With PET-OMat-S+D3(BJ) (machine-learned potential), we obtain for a Ga-for-Ge substitution (Ga_Ge) in Ba2Ge in Pnma (1-in-8 replacement) a substitution energy of 0.9 eV.

With r2SCAN, we obtain for a F-for-O substitution (F_O) (3-fold site) in BaCaTi2O6 in Amm2 (1-in-18 replacement) (remark: doubtful: it includes the strain energy of another functional's geometry) a substitution energy of -0.4 eV.

Calculations on an O-for-C substitution (O_C) in Nb2CP MAX phase (1-in-8 replacement) with PBEsol yield a substitution energy of -1.2 eV.

With PET-OMat-S (machine-learned potential), we obtain for a W-for-Zr substitution (W_Zr) in ordered Hf0.5Zr0.5N in P4/mmm (doped at 1 in 8, biaxially strained by -0.8% in the (001) plane) a substitution energy of 3.6 eV.

With PBE, we obtain for W substituting for Ta in ferroelectric LiTaO3 in R3c (1 in 8) (remark: doubtful: it includes the strain energy of another functional's geometry) a substitution energy of 3.5 eV.

Calculations on a Ti-for-Hf substitution (Ti_Hf) in HfPtSi in Pnma (1-in-8 replacement) with r2SCAN yield a substitution energy of 0.3 eV.

With PET-OMat-S+D3(BJ) (machine-learned potential), we obtain for a Cr-for-Mo substitution (Cr_Mo) (site 1 of 3) in WMo3S4Se4 in P3m1 (1-in-9 replacement) a substitution energy of 0.5 eV.

With PBE, we obtain for a Sb-for-Mn substitution (Sb_Mn) in MnSe in R-3m (1-in-14 replacement) a substitution energy of 1.6 eV.